Relaxed structures from a DFT study of these cases:
- a Si vacancy with added H near the interface of pseudomorphic Si0.75Ge0.25 on Si(001)
- a Si vacancy near the interface of pseudomorphic Si0.75Ge0.25 on Si(001)

They can include metastable forms and reference structures, such as a clean host or a free molecule. Learned potentials proposed many of the starting structures, and made any amorphous part.

A periodic cell (Ge30HSi209, charge +3), relaxed in r2SCAN:
240
Lattice="12.174 0 0 0 12.174 0 0 0 32.9198" pbc="T T T"
Si 7.907 0.599 0.679
Si 11.557 1.854 0.682
Si 3.034 3.032 0.705
Si 6.677 4.285 0.683
Ge 10.341 5.473 0.705
Si 1.825 6.684 0.7
Si 5.463 7.924 0.698
Ge 9.115 9.134 0.704
Ge 0.621 10.31 0.682
Si 4.261 11.564 0.708
Ge 0.006 0.032 2.083
Si 3.654 1.219 2.078
Ge 7.307 2.447 2.081
Si 10.968 3.639 2.103
Si 2.406 4.857 2.059
Si 6.104 6.112 2.053
Si 9.749 7.313 2.113
Si 1.227 8.486 2.101
Si 4.852 9.741 2.081
Si 8.467 10.982 2.083
Ge 4.256 5.494 3.433
Si 7.918 6.708 3.43
Si 1.862 0.606 3.459
Si 5.471 1.795 3.454
Si 9.167 3.026 3.468
Si 0.61 4.272 3.454
Si 11.586 7.891 3.467
Si 3.042 9.133 3.458
Si 6.67 10.351 3.452
Ge 10.307 11.565 3.485
Si 6.089 0.005 4.84
Si 3.618 7.322 4.841
Si 7.301 8.522 4.79
Si 10.977 9.713 4.826
Si 2.467 10.974 4.824
Si 9.724 1.246 4.894
Ge 1.215 2.436 4.869
Ge 4.875 3.629 4.878
Ge 8.54 4.881 4.853
Si 0.014 6.081 4.857
Si 7.895 0.636 6.218
Si 10.397 5.46 6.245
Si 1.838 6.679 6.224
Ge 5.495 7.88 6.199
Ge 9.148 9.078 6.197
Ge 0.628 10.362 6.22
Si 4.267 11.609 6.198
Si 11.545 1.819 6.265
Si 3.042 3.042 6.279
Si 6.721 4.248 6.256
Si 0.01 0.025 7.647
Si 3.667 1.222 7.626
Si 7.317 2.44 7.626
Si 10.973 3.651 7.641
Si 2.444 4.877 7.629
Si 6.097 6.057 7.627
Si 9.739 7.252 7.619
Si 1.224 8.5 7.589
Ge 4.893 9.785 7.604
Ge 8.549 10.977 7.617
Si 1.85 0.619 8.993
Si 5.493 1.85 8.98
Si 9.146 3.024 8.995
Si 0.631 4.258 9.001
Si 4.284 5.441 8.986
Si 7.928 6.644 8.972
Ge 11.577 7.908 9.003
Ge 3.028 9.137 9.005
Si 6.73 10.35 9.001
Si 10.392 11.568 9.026
Ge 6.137 0.028 10.382
Si 9.747 1.21 10.376
Si 1.268 2.447 10.367
Si 4.889 3.648 10.387
Si 8.514 4.843 10.357
Si 0.05 6.073 10.391
Ge 3.684 7.267 10.417
Ge 7.34 8.503 10.378
Si 10.973 9.757 10.416
Si 2.402 10.982 10.387
Si 6.72 4.251 11.75
Ge 10.348 5.502 11.737
Si 7.974 0.626 11.799
Ge 11.609 1.788 11.752
Si 3.068 3.055 11.755
Si 1.836 6.667 11.795
Si 5.534 7.868 11.794
Si 9.164 9.152 11.783
Si 0.631 10.336 11.773
Ge 4.256 11.571 11.769
Si 3.641 1.248 13.141
Si 7.348 2.462 13.141
Si 9.73 7.333 13.147
Si 1.269 8.521 13.13
Ge 10.979 3.657 13.183
Si 2.471 4.862 13.158
Si 6.138 6.058 13.156
Ge 4.925 9.706 13.191
Si 8.553 10.965 13.159
Si 0.028 12.129 13.171
Si 1.861 0.586 14.501
Ge 5.504 1.829 14.527
Si 0.667 4.255 14.531
Si 4.309 5.467 14.511
Si 7.945 6.699 14.538
Ge 11.585 7.941 14.512
Si 3.061 9.105 14.541
Si 10.376 11.545 14.529
Si 9.126 3.083 14.558
Si 6.781 10.343 14.574
Ge 9.737 1.216 15.911
Ge 1.248 2.412 15.92
Si 4.895 3.68 15.922
Si 8.546 4.909 15.94
Ge 0.047 6.079 15.938
Si 3.723 7.29 15.875
Si 7.376 8.505 15.94
Si 10.98 9.76 15.934
Si 2.479 10.961 15.868
Si 6.11 12.15 15.919
Si 0.663 10.389 17.227
Si 7.902 0.59 17.301
Si 11.575 1.815 17.313
Si 3.092 3.058 17.302
Si 6.723 4.271 17.287
Si 1.935 6.696 17.256
Si 5.524 7.919 17.267
Si 9.211 9.109 17.349
Si 4.28 11.562 17.263
Si 10.377 5.497 17.354
Si 1.361 8.572 18.53
Si 3.668 1.213 18.634
Si 7.301 2.427 18.643
Si 6.095 6.09 18.638
Si 4.906 9.746 18.625
Si 0.018 12.155 18.647
Si 10.95 3.635 18.658
Si 2.453 4.884 18.652
Si 8.526 10.943 18.652
Si 9.748 7.285 18.777
H 0.196 8.164 19.345
Si 1.828 0.641 19.996
Si 5.48 1.822 20.01
Si 9.13 3.003 20.012
Si 0.578 4.338 19.99
Si 4.271 5.486 20.018
Si 3.091 9.162 19.989
Si 6.707 10.338 20.011
Si 10.374 11.479 19.99
Si 7.899 6.674 20.054
Si 2.42 10.97 21.349
Si 9.736 1.156 21.365
Si 1.189 2.476 21.357
Si 4.85 3.647 21.366
Si 8.483 4.819 21.384
Si 12.038 6.141 21.358
Si 3.623 7.317 21.352
Si 7.257 8.506 21.386
Si 10.888 9.639 21.388
Si 6.072 12.162 21.362
Si 7.899 0.586 22.725
Si 11.549 1.817 22.709
Si 3.016 3.055 22.718
Si 6.662 4.24 22.744
Si 10.287 5.471 22.739
Si 1.751 6.741 22.667
Si 5.434 7.906 22.741
Si 9.082 9.092 22.749
Si 0.588 10.294 22.677
Si 4.24 11.566 22.726
Si 2.378 4.888 24.05
Si 3.625 1.221 24.077
Si 7.283 2.415 24.088
Si 10.935 3.634 24.085
Si 6.056 6.08 24.09
Si 9.697 7.285 24.12
Si 1.196 8.523 24.095
Si 4.841 9.742 24.09
Si 8.499 10.951 24.098
Si 12.144 12.148 24.055
Si 1.801 0.595 25.426
Si 5.453 1.819 25.444
Si 9.104 3.037 25.447
Si 0.583 4.266 25.437
Si 4.215 5.486 25.427
Si 11.541 7.909 25.45
Si 10.333 11.557 25.442
Si 7.874 6.684 25.467
Si 3.023 9.133 25.452
Si 6.669 10.339 25.452
Si 6.062 -0.001 26.807
Si 9.723 1.214 26.805
Si 1.193 2.43 26.789
Si 4.835 3.654 26.788
Si 8.493 4.859 26.814
Si 12.149 6.085 26.809
Si 3.628 7.305 26.805
Si 7.278 8.519 26.817
Si 10.937 9.737 26.811
Si 2.412 10.961 26.806
Si 7.891 0.608 28.163
Si 11.551 1.831 28.163
Si 3.023 3.039 28.155
Si 6.662 4.256 28.163
Si 10.325 5.474 28.168
Si 1.808 6.696 28.165
Si 5.455 7.908 28.167
Si 9.111 9.133 28.168
Si 0.592 10.35 28.166
Si 4.239 11.565 28.169
Si 12.162 0.007 29.523
Si 3.636 1.224 29.527
Si 7.278 2.433 29.525
Si 10.94 3.655 29.532
Si 2.419 4.87 29.519
Si 6.061 6.084 29.525
Si 9.716 7.304 29.523
Si 1.204 8.527 29.525
Si 4.851 9.738 29.523
Si 8.503 10.963 29.528
Si 1.816 0.611 30.887
Si 5.461 1.826 30.895
Si 9.11 3.041 30.883
Si 0.604 4.264 30.884
Si 4.243 5.476 30.891
Si 7.89 6.696 30.878
Si 11.551 7.909 30.873
Si 3.038 9.125 30.886
Si 6.676 10.351 30.882
Si 10.337 11.577 30.878
Si 8.486 4.87 32.233
Si 0.009 6.101 32.239
Si 7.263 8.519 32.236
Si 10.941 9.742 32.215
Si 2.46 10.966 32.236
Si 6.073 0.001 32.255
Si 9.729 1.224 32.254
Si 1.211 2.443 32.251
Si 4.847 3.656 32.26
Si 3.639 7.305 32.259

A periodic cell (Ge30HSi209, charge +1), relaxed in r2SCAN:
240
Lattice="12.174 0 0 0 12.174 0 0 0 32.9198" pbc="T T T"
Si 7.914 0.607 0.687
Si 11.56 1.863 0.693
Si 3.037 3.041 0.712
Si 6.68 4.295 0.691
Ge 10.343 5.484 0.715
Si 1.83 6.694 0.71
Si 5.471 7.936 0.706
Ge 9.122 9.144 0.712
Ge 0.629 10.319 0.691
Si 4.269 11.574 0.714
Ge 0.012 0.033 2.088
Si 3.659 1.223 2.081
Ge 7.31 2.45 2.084
Si 10.968 3.641 2.107
Si 2.407 4.858 2.063
Si 6.106 6.116 2.056
Si 9.751 7.317 2.12
Si 1.231 8.489 2.109
Si 4.858 9.746 2.087
Si 8.473 10.985 2.088
Ge 4.252 5.499 3.44
Si 7.913 6.711 3.438
Si 1.865 0.612 3.468
Si 5.472 1.799 3.462
Si 9.164 3.031 3.479
Si 0.605 4.277 3.462
Si 11.583 7.896 3.477
Si 3.043 9.137 3.467
Si 6.673 10.354 3.462
Ge 10.309 11.569 3.497
Si 6.092 0.003 4.84
Si 3.614 7.319 4.843
Si 7.297 8.516 4.793
Si 10.976 9.71 4.83
Si 2.469 10.974 4.826
Si 9.725 1.243 4.894
Ge 1.213 2.435 4.87
Ge 4.872 3.627 4.877
Ge 8.534 4.878 4.855
Si 0.006 6.077 4.858
Si 7.893 0.634 6.224
Si 1.827 6.677 6.227
Ge 5.484 7.877 6.207
Ge 9.139 9.074 6.203
Ge 0.625 10.361 6.223
Si 4.266 11.609 6.202
Si 11.541 1.819 6.271
Si 3.036 3.044 6.285
Si 6.711 4.247 6.264
Si 10.386 5.459 6.253
Si 0.007 0.019 7.644
Si 3.662 1.217 7.621
Si 7.309 2.432 7.622
Si 10.963 3.642 7.64
Si 2.434 4.87 7.626
Si 6.083 6.044 7.628
Si 9.726 7.242 7.62
Si 1.214 8.492 7.585
Ge 4.888 9.778 7.599
Ge 8.543 10.968 7.614
Si 1.844 0.615 8.993
Si 5.484 1.841 8.982
Si 9.133 3.017 8.998
Si 0.62 4.252 9.003
Si 4.267 5.43 8.994
Si 7.909 6.637 8.975
Ge 11.561 7.902 9.002
Ge 3.015 9.132 8.999
Si 6.717 10.342 9.001
Si 10.383 11.56 9.021
Ge 6.125 0.012 10.379
Si 9.739 1.194 10.366
Si 1.261 2.436 10.36
Si 4.873 3.626 10.388
Si 8.493 4.83 10.354
Si 0.032 6.062 10.383
Ge 3.666 7.257 10.408
Ge 7.32 8.49 10.376
Si 10.96 9.747 10.408
Si 2.39 10.969 10.379
Ge 11.599 1.773 11.741
Ge 10.328 5.49 11.732
Si 7.96 0.607 11.787
Si 3.054 3.023 11.765
Si 6.699 4.238 11.755
Si 1.819 6.653 11.79
Si 5.506 7.857 11.797
Si 9.144 9.141 11.775
Si 0.616 10.322 11.767
Ge 4.236 11.557 11.771
Si 7.331 2.432 13.125
Si 2.462 4.84 13.142
Si 9.709 7.319 13.136
Si 1.248 8.503 13.121
Si 3.615 1.206 13.165
Ge 10.964 3.634 13.164
Si 6.108 6.046 13.158
Ge 4.897 9.689 13.197
Si 8.536 10.948 13.152
Si 0.017 12.111 13.162
Si 1.823 0.528 14.538
Ge 5.488 1.805 14.524
Si 9.108 3.047 14.532
Si 0.662 4.219 14.502
Si 4.278 5.452 14.523
Si 7.923 6.688 14.532
Ge 11.565 7.921 14.508
Si 10.358 11.534 14.512
Si 3.023 9.082 14.559
Si 6.754 10.334 14.571
Ge 9.721 1.193 15.904
Ge 1.239 2.389 15.913
Si 4.892 3.659 15.914
Si 8.522 4.868 15.897
Ge 0.043 6.033 15.895
Si 3.68 7.273 15.897
Si 7.342 8.493 15.933
Si 10.951 9.748 15.916
Si 2.417 10.886 15.938
Si 6.085 12.129 15.927
Si 7.882 0.574 17.303
Si 11.566 1.783 17.3
Si 3.097 3.019 17.283
Si 6.719 4.261 17.279
Si 10.369 5.42 17.274
Si 1.876 6.651 17.291
Si 5.493 7.904 17.276
Si 9.187 9.105 17.327
Si 0.568 10.275 17.338
Si 4.243 11.529 17.277
Si 3.665 1.192 18.641
Si 7.307 2.427 18.643
Si 10.966 3.608 18.643
Si 2.493 4.835 18.637
Si 6.141 6.096 18.637
Si 9.836 7.236 18.627
Si 4.828 9.708 18.64
Si 1.165 8.389 18.66
Si 8.503 10.931 18.664
Si 12.164 12.138 18.664
Si 1.824 0.608 19.998
Si 5.479 1.825 20.006
Si 9.124 3.061 20.006
Si 0.634 4.25 19.968
Si 4.303 5.488 20.008
Si 7.988 6.73 20.018
Si 2.97 9.101 20.018
Si 6.658 10.339 20.012
Si 10.31 11.614 20.022
H 11.259 8.721 20.61
Si 0.013 6.108 21.224
Si 6.082 0.006 21.369
Si 9.718 1.256 21.38
Si 1.222 2.433 21.366
Si 4.879 3.657 21.365
Si 8.518 4.884 21.364
Si 3.666 7.309 21.365
Si 7.311 8.541 21.372
Si 2.419 10.96 21.367
Si 10.899 9.871 21.467
Si 7.898 0.629 22.736
Si 11.558 1.862 22.721
Si 3.04 3.068 22.716
Si 6.693 4.278 22.73
Si 10.364 5.56 22.652
Si 1.788 6.749 22.661
Si 5.483 7.928 22.729
Si 4.249 11.578 22.722
Si 9.089 9.182 22.777
Si 0.605 10.407 22.761
Si 10.969 3.713 24.05
Si 2.404 4.903 24.05
Si 12.168 0.053 24.112
Si 3.644 1.238 24.082
Si 7.298 2.457 24.09
Si 6.085 6.104 24.086
Si 9.74 7.335 24.078
Si 1.2 8.547 24.076
Si 4.865 9.757 24.085
Si 8.494 11 24.126
Si 5.468 1.85 25.445
Si 9.134 3.087 25.423
Si 0.602 4.301 25.437
Si 4.239 5.511 25.424
Si 7.914 6.713 25.442
Si 11.558 7.94 25.448
Si 3.034 9.149 25.437
Si 1.824 0.649 25.458
Si 6.672 10.376 25.468
Si 10.34 11.6 25.461
Si 6.068 0.029 26.819
Si 9.74 1.262 26.805
Si 1.213 2.474 26.81
Si 4.85 3.68 26.792
Si 8.516 4.89 26.806
Si 12.167 6.116 26.81
Si 3.643 7.327 26.8
Si 7.303 8.541 26.804
Si 10.952 9.766 26.811
Si 2.428 10.98 26.801
Si 7.905 0.641 28.162
Si 11.563 1.859 28.172
Si 3.039 3.074 28.17
Si 6.681 4.281 28.158
Si 10.341 5.496 28.169
Si 1.823 6.72 28.168
Si 5.475 7.927 28.158
Si 9.126 9.153 28.169
Si 0.607 10.371 28.167
Si 4.246 11.588 28.175
Si 0.001 0.024 29.525
Si 3.642 1.243 29.533
Si 7.288 2.456 29.528
Si 10.952 3.677 29.541
Si 2.433 4.897 29.532
Si 6.074 6.102 29.524
Si 9.73 7.322 29.525
Si 1.218 8.545 29.529
Si 4.869 9.753 29.519
Si 8.519 10.985 29.524
Si 1.822 0.627 30.895
Si 5.469 1.843 30.899
Si 9.118 3.058 30.89
Si 0.613 4.282 30.894
Si 4.255 5.496 30.899
Si 7.9 6.711 30.881
Si 11.562 7.924 30.878
Si 3.053 9.14 30.889
Si 6.69 10.367 30.882
Si 10.349 11.59 30.883
Si 8.493 4.881 32.239
Si 0.017 6.113 32.248
Si 7.275 8.531 32.239
Si 10.952 9.751 32.22
Si 2.471 10.975 32.24
Si 6.083 0.011 32.257
Si 9.738 1.233 32.257
Si 1.216 2.453 32.258
Si 4.854 3.667 32.264
Si 3.649 7.319 32.268

A periodic cell (Ge30HSi209, charge -1, net moment 2 μB), relaxed in r2SCAN:
240
Lattice="12.174 0 0 0 12.174 0 0 0 32.9198" pbc="T T T"
Si 7.916 0.596 0.689
Si 11.566 1.85 0.694
Si 3.039 3.029 0.71
Si 6.681 4.283 0.69
Ge 10.344 5.472 0.714
Si 1.83 6.681 0.708
Si 5.469 7.922 0.707
Ge 9.121 9.131 0.714
Ge 0.629 10.306 0.691
Si 4.27 11.562 0.715
Ge 0.014 0.023 2.09
Si 3.659 1.214 2.082
Ge 7.31 2.441 2.085
Si 10.969 3.631 2.107
Si 2.408 4.848 2.063
Si 6.106 6.106 2.058
Si 9.751 7.307 2.121
Si 1.231 8.478 2.11
Si 4.858 9.736 2.089
Si 8.474 10.976 2.09
Ge 4.248 5.497 3.442
Si 7.91 6.711 3.441
Si 1.863 0.611 3.471
Si 5.469 1.798 3.465
Si 9.162 3.031 3.48
Si 0.602 4.276 3.463
Si 11.58 7.896 3.479
Si 3.04 9.137 3.469
Si 6.671 10.354 3.465
Ge 10.307 11.569 3.501
Si 6.087 0.005 4.845
Si 3.612 7.321 4.846
Si 7.295 8.519 4.796
Si 10.973 9.712 4.835
Si 2.465 10.976 4.83
Si 9.719 1.246 4.898
Ge 1.209 2.437 4.874
Ge 4.868 3.628 4.881
Ge 8.531 4.88 4.858
Si 0.004 6.08 4.861
Si 7.886 0.645 6.23
Si 1.821 6.688 6.231
Ge 5.479 7.89 6.212
Ge 9.133 9.086 6.21
Ge 0.618 10.372 6.23
Si 4.26 11.619 6.208
Si 11.532 1.831 6.276
Si 3.028 3.054 6.289
Si 6.705 4.258 6.269
Si 10.38 5.471 6.257
Si 12.171 0.034 7.65
Si 3.654 1.231 7.627
Si 7.301 2.445 7.628
Si 10.955 3.657 7.646
Si 2.427 4.884 7.631
Si 6.079 6.059 7.632
Si 9.721 7.255 7.627
Si 1.208 8.505 7.592
Ge 4.88 9.792 7.609
Ge 8.536 10.982 7.623
Si 1.83 0.639 8.998
Si 5.473 1.862 8.99
Si 9.121 3.041 9.006
Si 0.61 4.276 9.008
Si 4.26 5.455 8.996
Si 7.901 6.658 8.984
Ge 11.553 7.924 9.011
Ge 3.004 9.152 9.01
Si 6.708 10.364 9.012
Si 10.373 11.584 9.033
Ge 6.112 0.037 10.388
Si 9.728 1.224 10.377
Si 1.249 2.464 10.368
Si 4.864 3.656 10.391
Si 8.483 4.855 10.367
Si 0.022 6.086 10.395
Ge 3.657 7.277 10.419
Ge 7.311 8.512 10.388
Si 10.95 9.771 10.42
Si 2.374 10.996 10.382
Ge 10.316 5.522 11.747
Si 7.946 0.645 11.798
Ge 11.586 1.813 11.754
Si 3.041 3.07 11.767
Si 6.682 4.271 11.767
Si 1.805 6.686 11.802
Si 5.495 7.884 11.808
Si 9.133 9.171 11.789
Si 0.604 10.353 11.779
Ge 4.215 11.589 11.774
Si 7.321 2.472 13.144
Si 1.231 8.535 13.138
Si 3.607 1.257 13.154
Ge 10.953 3.674 13.189
Si 2.443 4.879 13.161
Si 6.09 6.075 13.178
Si 9.695 7.35 13.155
Ge 4.87 9.722 13.195
Si 8.522 10.985 13.159
Si 0.006 12.15 13.168
Si 1.824 0.588 14.524
Ge 5.47 1.846 14.534
Si 0.642 4.279 14.535
Si 4.251 5.498 14.547
Si 7.904 6.717 14.546
Ge 11.549 7.959 14.529
Si 10.347 11.573 14.52
Si 9.092 3.102 14.559
Si 3.011 9.114 14.569
Si 6.724 10.369 14.557
Ge 9.714 1.238 15.913
Ge 1.226 2.435 15.921
Si 4.872 3.698 15.931
Si 8.536 4.924 15.944
Si 3.629 7.306 15.942
Si 7.309 8.541 15.916
Si 10.931 9.794 15.929
Si 2.415 10.954 15.91
Si 6.074 12.164 15.928
Ge 0.014 6.085 15.951
Si 7.871 0.61 17.303
Si 11.55 1.856 17.316
Si 3.072 3.073 17.305
Si 6.703 4.297 17.285
Si 5.477 7.927 17.275
Si 9.129 9.132 17.293
Si 0.593 10.36 17.287
Si 4.24 11.557 17.276
Si 10.331 5.558 17.359
Si 1.814 6.76 17.362
Si 12.156 0.014 18.643
Si 3.653 1.22 18.643
Si 7.297 2.456 18.643
Si 8.505 10.962 18.64
Si 10.946 3.687 18.66
Si 2.441 4.894 18.663
Si 6.119 6.119 18.655
Si 9.885 7.441 18.731
Si 1.05 8.549 18.709
Si 4.832 9.731 18.65
Si 1.827 0.585 19.999
Si 5.479 1.826 20.006
Si 9.127 3.048 20.012
Si 0.628 4.22 20.015
Si 4.283 5.487 20.01
Si 7.989 6.741 19.978
Si 2.969 9.109 19.98
Si 6.68 10.337 19.999
Si 10.341 11.543 20.004
H 11.84 7.12 20.607
Si 10.985 9.624 21.184
Si 9.736 1.207 21.353
Si 1.228 2.398 21.367
Si 4.874 3.652 21.366
Si 8.528 4.889 21.351
Si 3.642 7.307 21.357
Si 7.312 8.518 21.363
Si 2.43 10.932 21.361
Si 6.086 12.166 21.36
Si 0.046 5.966 21.456
Si 0.559 10.296 22.647
Si 7.919 0.59 22.718
Si 11.564 1.798 22.72
Si 3.05 3.03 22.725
Si 6.707 4.259 22.716
Si 5.478 7.91 22.711
Si 9.189 9.121 22.652
Si 4.257 11.554 22.715
Si 10.343 5.436 22.753
Si 1.859 6.666 22.759
Si 3.655 1.202 24.082
Si 7.311 2.422 24.075
Si 10.954 3.613 24.101
Si 2.456 4.844 24.107
Si 6.088 6.082 24.077
Si 9.746 7.303 24.061
Si 1.21 8.517 24.063
Si 4.873 9.73 24.077
Si 8.543 10.922 24.055
Si -0.001 12.125 24.052
Si 1.818 0.588 25.426
Si 5.484 1.813 25.438
Si 0.612 4.243 25.449
Si 7.923 6.691 25.429
Si 11.568 7.9 25.434
Si 3.038 9.125 25.428
Si 6.709 10.333 25.426
Si 10.351 11.546 25.431
Si 9.128 3.016 25.454
Si 4.279 5.461 25.455
Si 9.741 1.192 26.809
Si 1.22 2.414 26.801
Si 4.881 3.634 26.809
Si 8.523 4.859 26.797
Si 0.001 6.076 26.802
Si 3.651 7.298 26.793
Si 7.309 8.511 26.797
Si 10.96 9.725 26.799
Si 2.437 10.948 26.797
Si 6.094 12.157 26.794
Si 7.912 0.591 28.167
Si 11.568 1.814 28.167
Si 3.048 3.03 28.162
Si 6.702 4.248 28.168
Si 10.347 5.464 28.162
Si 1.829 6.688 28.16
Si 5.479 7.903 28.153
Si 9.133 9.121 28.162
Si 0.612 10.338 28.159
Si 4.263 11.557 28.159
Si 3.657 1.209 29.528
Si 7.306 2.42 29.53
Si 10.958 3.642 29.531
Si 2.439 4.862 29.52
Si 6.08 6.077 29.521
Si 9.735 7.291 29.52
Si 1.223 8.515 29.523
Si 4.875 9.727 29.516
Si 8.523 10.945 29.53
Si 0.007 12.163 29.525
Si 1.831 0.601 30.89
Si 5.478 1.82 30.898
Si 9.129 3.031 30.891
Si 0.617 4.257 30.886
Si 4.257 5.473 30.893
Si 7.903 6.69 30.88
Si 11.565 7.901 30.874
Si 3.055 9.119 30.884
Si 6.692 10.341 30.887
Si 10.353 11.564 30.884
Si 8.496 4.86 32.236
Si 0.02 6.091 32.243
Si 7.276 8.508 32.242
Si 10.955 9.728 32.221
Si 2.475 10.954 32.239
Si 9.745 1.211 32.26
Si 1.222 2.431 32.252
Si 4.859 3.648 32.261
Si 3.651 7.298 32.263
Si 6.088 12.165 32.258
